Mg3Cd5Si4 [P-43m] by HSE06 hybrid DFT (remark: doubtful: it includes the strain energy of another functional's geometry) -> energy of mixing from Mg2Si and Cd2Si in the Fm-3m structure -20.41 meV/atom